MgMn2P2O8F2 in P1; BEEF-vdW; maximum local spin moment: 3.702 μB
monoclinic BaZrSiO5 in C2/c, monoclinic, neutral H at an interstitial site, 32 atoms/cell; GGA-PBEsol (remark: doubtful: differences from other cells or methods may come from unequal k-meshes, smearings or other settings); maximum local spin moment: 0.511 μB
orthorhombic CuGeO3 in Pmma, sheet, 1 layer; rVV10 (remark: not the ground state; doubtful); maximum local spin moment: 0.624 μB
eta-Mn3N2 in I4/mmm, (101) surface, 8.2 Å film; HSE06 (remark: not the ground state); maximum local spin moment: 4.042 μB
monoclinic potassium chromite in C2/m, monoclinic, Cr-site Pt, sublattice concentration 1/8; LAK; maximum local spin moment: 2.862 μB
MgCrF6 in P312; r²SCAN; maximum local spin moment: 1.731 μB
(111)-oriented Cu3Au-type MnPd3 surface, 4.4 Å thick film; GGA-PBEsol; maximum local spin moment: 4.085 μB
monoclinic LiH3NI in P21, monoclinic, neutral H vacancy (site 3 of 3), 24 atoms/cell; rVV10 (remark: doubtful: differences from other cells or methods may come from unequal k-meshes, smearings or other settings); maximum local spin moment: 0.290 μB